## gaseous Ru(CO)4(N2), name: tetracarbonyl(dinitrogen)ruthenium
ωB97M-V//ωB97X-D3(BJ) results
remark: not checked against measurements; far from the other functionals
adiabatic ionization potential: 7.10 eV